First-principles data

[DFT (r2SCAN)] ZrRhPtAu in Pmmm, #47: interband ε2 (0.5 eV) = 4.1, interband ε2 (0.75 eV) = 5.4, interband ε2 (1 eV) = 12, interband ε2 (1.25 eV) = 20, interband ε2 (1.5 eV) = 27, interband ε2 (2 eV) = 42
[DFT (r2SCAN)] Pd2AuBi in Fm-3m, #225: formation energy = -0.2 eV/atom
[DFT (r2SCAN)] Ti2Pd8Sb in C2/m, #12: electrons per atom (filled shells, Sb 5p) = 3.3, band centre from the Fermi level (filled shells, Sb 5p) = -4.41 eV
[DFT (r2SCAN)] ZrTi2NiPd3As4 in Pm, #6: formation energy = -0.8 eV/atom
[DFT (r2SCAN)] CrZn4 in I4/m, #87: interband ε2 (0.5 eV) = 55, interband ε2 (0.75 eV) = 55, interband ε2 (1 eV) = 56, interband ε2 (1.25 eV) = 37, interband ε2 (1.5 eV) = 26, interband ε2 (2 eV) = 21
[DFT (r2SCAN)] Ti5NbCo4 in P4/mmm, #123: field gradient Vzz (Nb) = -1.63 ×10²¹ V/m², field gradient's asymmetry (Nb) = 0.00, quadrupole coupling size (Nb) = 12.6 MHz, highest NQR line (Nb) = 2.10 MHz
[DFT (r2SCAN)] V5W4Fe in P4/mmm: magnetisation = 0.030 T, spin polarisation at Fermi level = 7 %
[DFT (r2SCAN)] Mn3Fe in P4/mmm: nearest neighbours (Mn–Fe) = 2.63 Å, nearest neighbours (Mn–Mn) = 2.69 Å
[DFT (r2SCAN)] filled skutterudite SrFe4Sb12: field gradient Vzz (Sr) = 0.00 ×10²¹ V/m², field gradient Vzz (Fe) = 4.48 ×10²¹ V/m², field gradient's asymmetry (Fe) = 0.00, field gradient Vzz (Sb) = -17.6 ×10²¹ V/m², field gradient's asymmetry (Sb) = 0.40, quadrupole coupling size (Sb) = 231 MHz
[r2SCAN+U] Ag2ZnFeF7 weberite: electron density of states mass = 44 m_e, effective density of conduction states at 300 K = 7.3e+21 per cm³, distance to the next conduction band of its spin = 0.00 eV, hole mass = 25 m_e, hole density of states mass = 23 m_e, effective density of valence states at 300 K = 2.7e+21 per cm³
[DFT (r2SCAN)] TiTa2P in Cmcm: interband ε2 (3 eV) = 18, interband ε2 (5 eV) = 11
[hybrid DFT (HSE06)] kappa-AlF3: calculated least direct gap = 10.46 eV, calculated band gap with spin-orbit coupling = 10.09 eV [measured: AlF3 (R-3c): band gap = 11.0 eV (approximate value)]
[DFT (r2SCAN)] Mg5Sb4 in Cmce, #64: plasma frequency = 1.56 eV, rms Fermi velocity = 3.29 ×10⁵ m/s, resistivity times mean free path = 73.7 ×10⁻¹⁶ Ω m², lowest plasma frequency = 1.17 eV, highest plasma frequency = 1.75 eV, resistivity times mean free path along best axis = 60.4 ×10⁻¹⁶ Ω m²
[DFT (r2SCAN)] Hf6Co7Al16 in Fm-3m, #225: shear modulus = 98.8 GPa, Young's modulus = 241 GPa, Poisson ratio = 0.22, density = 7.50 g/cm³, hydrostatic bulk modulus = 144 GPa, universal anisotropy index = 0.21
[r2SCAN+U] Fr3Ni2O4 in P2_1/m, #11: volume = 21 Å³/atom
[DFT (r2SCAN)] Sr2Rh3PtSn4 in P-4m2, #115: mean Bader basin volume (Sr) = 18.9 Å³, mean Bader basin volume (Rh) = 24.1 Å³, mean Bader basin volume (Pt) = 25.7 Å³, mean Bader basin volume (Sn) = 22.3 Å³